Computed values

crystal & space group & method & computed bandgap [eV] \\
\hline
BiAs$_{3}$Se$_{6}$ & #11 & EV93 & 0.76 \\
Ir$_{8}$Pt & #139 & HSE06 hybrid DFT & 0.00 \\